DFT results

formula	space group	system	functional	remark	work function [eV]
VTe4	-	Sn replacing vanadium (Sn_V) in a sheet, on 1 of 4 sublattice sites	DFT (PBEsol)	-	5.0
USi	Pnma	(010) surface, 7.0 Å film	DFT-LDA	doubtful	4.2
(10-10) MgSc3In2 surface	P-3m1, trigonal	4.3 Å slab	HSE06 hybrid DFT	-	3.7
(001) CaMg4Ag2 surface	P4_2/mnm, tetragonal	4.5 Å slab	r2SCAN meta-GGA	doubtful	3.6
TiS2	-	Ta replacing Ti (Ta_Ti) in a sheet, 25% Ta doping	MS2	-	5.5
ZrSn2S2Se4	-	P substituting for Se (site 4 of 4) in a sheet, 1 in 12	MS2	doubtful	6.3
(11-20) SrAl2 surface	P6/mmm, hexagonal	11.6 Å slab	DFT (PBEsol)	-	3.8
InGeS3	-	neutral vacancy on the In sublattice (V_In) in a sheet, periodic cell with 30 atoms	mBEEF	doubtful	5.8
Pt5NiGeSi2	I-4m2	(100) surface, 3.9 Å film	HISS	doubtful	4.9
(100) D023 MgAg3 surface	-	10.2 Å slab	SCAN+rVV10	-	4.1
Ca2Zn3Ge	Pmc21	(110) surface, 3.8 Å film	DFT (PBEsol)	-	4.3
SrCaAg2	P4/mmm	(110) surface, 5.3 Å film	DFT-LDA	-	1.8
(010) HfPdSb surface	Pnma, orthorhombic	4.4 Å slab	BLYP	-	3.8
Hf5TaC6	-	(010) film, approximately 15 Å thick, {110} in cubic notation, with germanium replacing the outermost carbon	DFT (PBEsol)	-	4.9
(100) Y4ScS4 surface	I4/m, tetragonal	8.4 Å slab	HSE06 hybrid DFT	-	2.3
AgAuTe	C2/m	(001) surface, 22.2 Å film	DFT (PBEsol)	-	4.9
(001) PdAu4Ag4 surface	I4/mmm, tetragonal	8.0 Å slab	HSE06 hybrid DFT	-	4.5
Ta8Rh	-	(110) film, about 14 Å thick, with Nb for the outermost Ta	DFT (PBEsol)	-	4.6
(100) BaPtIn3 surface	P4/nmm, tetragonal	4.8 Å slab	HSE06 hybrid DFT	-	3.1
(10-10) MgLaPd surface	P-62m, hexagonal	6.6 Å slab	r2SCAN meta-GGA	-	2.7
(111) L12 ZrPt3 surface	Pm-3m, cubic	6.9 Å slab	TASK	-	4.7
(100) ZrFeNiSi2 surface	I-4m2, tetragonal	3.7 Å slab	DFT (PBEsol)	-	4.4
BaTiH4	R-3m	(11-20) surface, 3.4 Å film	BLYP	-	0.7
(101) Nb2Co2In surface	P4/mbm, tetragonal	7.0 Å slab	HISS	-	3.6
(100) CeRu2P2 surface	I4/mmm, tetragonal	4.0 Å slab	TASK	-	3.8
(101) Rh2Pt3 surface	I4/mmm, tetragonal	8.1 Å slab	r2SCAN meta-GGA	-	5.0
(100) Pd4Au4Ag surface	I4/mmm, tetragonal	8.4 Å slab	HSE06 hybrid DFT	-	5.2
(10-10) Be2Ru surface	P6_3/mmc, hexagonal	3.7 Å slab	HSE03	-	4.6
(001) Nb3WMo8 surface	Immm, orthorhombic	4.7 Å slab	r2SCAN meta-GGA	-	3.9
(110) Mg3Pd2In surface	P4/mmm, tetragonal	6.6 Å slab	r²SCAN+SOC	-	4.0
Zr3TaSe8	C2/m, monoclinic	sheet, layer count 1	TM	-	5.1
(110) Fe3Co2Pt4Ni surface	Pmm2, orthorhombic	4.3 Å slab	DFT (PBEsol)	-	5.2